Computed values

Within DFT-r2SCAN, Ta2BC (Cmcm) is found to have a formation energy of -0.74 eV atom⁻¹. the La2Th (130) surface (#71) was studied in r2SCAN+rVV10, where its surface energy σ equals 0.98 J m-2. Pt2GaGeSe8 (#12) was studied in r2SCAN+D4, where its formation energy equals -0.35 eV atom⁻¹. The (132) surface of CdBe4Te5 (I-4) was studied in r2SCAN+rVV10, where its surface energy σ equals 0.51 J m-2. the ordered In0.5Al1.5Te3 (11-20) surface (#145) was studied in r2SCAN+rVV10 (remark: perhaps lowered by a distortion), where its surface energy σ equals 0.54 J m-2. Within r2SCAN+rVV10, a neutral missing Ag atom (v_Ag) in Ca2AgSb (#225) is found to have a ΔM_tot per vacancy of 0.00 Bohr magnetons. B4O3N2 (#157) was studied in DFT-r2SCAN, where its average volume per atom equals 10.0 Å³ per atom. Within DFT-r2SCAN, LaAsS (#62) is found to have a formation energy of -1.90 eV atom⁻¹.